At the r²SCAN+rVV10 level, a single Na adatom on Pd(100) (remark: this method missed its lab check on barriers; the slab's magnetism may be an artefact) shows a lowest-barrier direction's hop activation energy of 0.147 eV.
At the r²SCAN+rVV10 level, the reaction N-H* + Zr(MeCp)2Me(OMe) → N-Zr(MeCp)2(OMe)* + CH4 (first ligand exchange) on β-phase Si₃N₄(0001) at coverages of 6.0 NH₂ nm⁻² and 6.0 NH nm⁻² (simulation cell of area 1.50 nm²) shows a zero-point correction to the barrier height measured from the adsorbed reactants of -0.09 eV, a zero-point energy correction to the transition-state energy relative to the separated reactants of -0.08 eV, a ZPE correction to the pre-reaction adsorption energy of 0.01 eV and a ZPE(separated products) − ZPE(separated reactants) of -0.05 eV.